Computed values

1. amorphous indium-gallium oxide (1:2 In:Ga), Ga atom (with a share of the trapped electrons; neighbours O at 1.92, 1.94, 2.00 and 2.04 Å; nearest metal Ga at 2.49 Å; 3.25 Å from the defect) at interstitial H (charge -1; as a hydroxyl; nearest metals Ga at 2.4 Å, In at 2.6 Å, Ga at 2.7 Å, Ga at 2.8 Å and Ga at 3.1 Å): r²SCAN (remark: a learned potential made the glass; metals trap two of the electrons, and in HSE06 such forms are almost never as stable as charge +1; includes a lasting rearrangement of the glass) change in atomic-sphere s occupancy Δns (same atom, with the defect minus without) 0.07
2. amorphous indium-zinc oxide (1:5 In:Zn), Zn atom (with a share of the trapped electrons; neighbours O at 1.95, 1.95 and 2.25 Å; nearest metal Zn at 2.35 Å; 2.14 Å from the defect) at an O vacancy holding one H (charge -1; as H on metal; the missing O was bonded to 1 In and 3 Zn; nearest metals Zn at 1.9 Å, Zn at 2.0 Å, Zn at 2.1 Å, In at 2.6 Å and Zn at 3.1 Å): r²SCAN (remark: a learned potential made the glass; metals trap two of the electrons, and in HSE06 such forms are almost never as stable as charge +1) change in atomic-sphere s occupancy Δns (same atom, with the defect minus without) 0.11
3. amorphous gallium-zinc oxide (1:5 Ga:Zn), Ga atom (with a share of the trapped electrons; neighbours O at 1.91, 1.94 and 1.95 Å; nearest metal Zn at 2.42 Å; 1.6 Å from the defect) at an O vacancy with one H 2.8 Å away (charge -1; as H on metal; the missing O was bonded to 1 Ga and 2 Zn; the metals nearest to the vacant site are Zn at 1.5 Å, Ga at 1.6 Å, Zn at 1.9 Å, Zn at 3.2 Å and Zn at 3.5 Å): r²SCAN (remark: a learned potential made the glass; metals trap two of the electrons, and in HSE06 such forms are almost never as stable as charge +1) change in atomic-sphere s occupancy Δns (same atom, with the defect minus without) 0.12
4. In-Ga-Zn oxide (amorphous, 5:1:3 metal atomic ratio), In atom (with a share of the trapped electrons; neighbours O at 2.19, 2.20 and 2.21 Å; nearest metal Zn at 2.75 Å; 4.07 Å from the defect) at interstitial H (charge -1; as a hydroxyl; nearest metals Zn at 2.6 Å, In at 2.6 Å, Ga at 2.6 Å, Zn at 2.6 Å and Ga at 2.7 Å): r²SCAN (remark: a learned potential made the glass; it may ionize in a larger cell; metals trap two of the electrons, and in HSE06 such forms are almost never as stable as charge +1; includes a lasting rearrangement of the glass) change in atomic-sphere s occupancy Δns (same atom, with the defect minus without) 0.24
5. amorphous gallium-zinc oxide (1:2 Ga:Zn), Ga atom (with a share of the trapped electrons; neighbours O at 1.89, 1.93 and 1.96 Å; nearest metal Ga at 2.52 Å; 1.64 Å from the defect) at an O vacancy with one H 2.8 Å away (charge -1; as H on metal; the missing O was bonded to 3 Ga; the metals nearest to the vacant site are Ga at 1.5 Å, Ga at 1.6 Å, Ga at 2.5 Å, Zn at 3.3 Å and Zn at 3.7 Å): r²SCAN (remark: a learned potential made the glass; metals trap two of the electrons, and in HSE06 such forms are almost never as stable as charge +1) change in atomic-sphere s occupancy Δns (same atom, with the defect minus without) 0.10
6. amorphous indium-zinc oxide (1:1 In:Zn), Zn atom (with a share of the trapped electrons; neighbours O at 1.98, 2.01 and 2.03 Å; nearest metal In at 2.61 Å; 2.52 Å from the defect) at interstitial H (charge -1; as a hydroxyl; nearest metals Zn at 2.3 Å, In at 2.5 Å, Zn at 2.5 Å, Zn at 2.7 Å and In at 3.0 Å): r²SCAN (remark: a learned potential made the glass; it may ionize in a larger cell; metals trap two of the electrons, and in HSE06 such forms are almost never as stable as charge +1; includes a lasting rearrangement of the glass) change in atomic-sphere s occupancy Δns (same atom, with the defect minus without) 0.06
7. amorphous In-Ga-Zn oxide (In:Ga:Zn = 2:1:1), Ga atom (with a share of the trapped electrons; neighbours O at 1.84, 1.87 and 1.90 Å; nearest metal In at 2.65 Å; 1.56 Å from the defect) at an O vacancy with one H 2.6 Å away (charge -1; as H on metal; the missing O was bonded to 1 In, 1 Ga and 2 Zn; the metals nearest to the vacant site are Ga at 1.6 Å, In at 1.7 Å, Zn at 2.2 Å, Zn at 2.3 Å and Zn at 3.6 Å): r²SCAN (remark: a learned potential made the glass; metals trap two of the electrons, and in HSE06 such forms are almost never as stable as charge +1) change in atomic-sphere s occupancy Δns (same atom, with the defect minus without) 0.07
8. amorphous indium-gallium oxide (1:5 In:Ga), Ga atom (with a share of the trapped electrons; neighbours O at 1.89, 1.89 and 1.91 Å; nearest metal In at 2.58 Å; 3.81 Å from the defect) at an O vacancy holding one H (charge -1; as H on metal; the missing O was bonded to 3 Ga; nearest metals Ga at 1.7 Å, Ga at 1.8 Å, Ga at 2.2 Å, In at 3.2 Å and Ga at 3.4 Å): r²SCAN (remark: a learned potential made the glass; metals trap two of the electrons, and in HSE06 such forms are almost never as stable as charge +1) change in atomic-sphere s occupancy Δns (same atom, with the defect minus without) 0.08
9. In-Ga-Zn oxide (amorphous, 3:1:2 metal atomic ratio), Ga atom (with a share of the trapped electrons; neighbours O at 1.88, 1.90 and 1.93 Å; nearest metal Zn at 2.41 Å; 2.97 Å from the defect) at interstitial H (charge -1; as a hydroxyl; nearest metals Ga at 2.3 Å, In at 2.6 Å, In at 2.8 Å, In at 2.8 Å and Ga at 3.0 Å): r²SCAN (remark: a learned potential made the glass; it may ionize in a larger cell; metals trap two of the electrons, and in HSE06 such forms are almost never as stable as charge +1) change in atomic-sphere s occupancy Δns (same atom, with the defect minus without) 0.09
10. reduced-density amorphous InGaZnO4 (ρ = 4.75 g cm⁻³), In atom (with a share of the trapped electrons; neighbours O at 2.14, 2.22 and 2.27 Å; nearest metal Ga at 3.00 Å; 1.71 Å from the defect) at an O vacancy holding one H (charge -1; as H on metal; the missing O was bonded to 2 In, 1 Ga and 1 Zn; nearest metals In at 1.7 Å, Ga at 2.0 Å, In at 2.4 Å, Zn at 2.7 Å and Zn at 3.4 Å): r²SCAN (remark: a learned potential made the glass; it may ionize in a larger cell; metals trap two of the electrons, and in HSE06 such forms are almost never as stable as charge +1) change in atomic-sphere s occupancy Δns (same atom, with the defect minus without) 0.24
11. amorphous Ga2O3, Ga atom (with a share of the trapped electrons; neighbours O at 1.89, 1.90 and 1.90 Å; nearest metal Ga at 2.44 Å; 3.6 Å from the defect) at interstitial H (charge -1; as a hydroxyl; nearest metals Ga at 2.4 Å, Ga at 2.5 Å, Ga at 2.6 Å, Ga at 2.6 Å and Ga at 2.9 Å): r²SCAN (remark: a learned potential made the glass; metals trap two of the electrons; includes a lasting rearrangement of the glass) change in atomic-sphere s occupancy Δns (same atom, with the defect minus without) 0.10
12. In-Ga-Zn oxide (amorphous, 1:2:1 metal atomic ratio), Zn atom (with a share of the trapped electrons; neighbours O at 2.02, 2.06 and 2.14 Å; nearest metal In at 2.59 Å; 3.03 Å from the defect) at an O vacancy holding one H (charge -1; as H on metal; the missing O was bonded to 1 In, 1 Ga and 1 Zn; nearest metals Ga at 1.8 Å, Zn at 2.1 Å, In at 2.6 Å, Zn at 3.0 Å and Ga at 3.2 Å): r²SCAN (remark: a learned potential made the glass; it may ionize in a larger cell; metals trap two of the electrons, and in HSE06 such forms are almost never as stable as charge +1) change in atomic-sphere s occupancy Δns (same atom, with the defect minus without) 0.06